Computed values

Compound  Symmetry  Method  Surface energy γ [J/m^2]
La2In2BiSb3(110) surface  Pm  r²SCAN+rVV10  0.78
V2Mo(01-12) surface  P-3m1  r²SCAN  3.03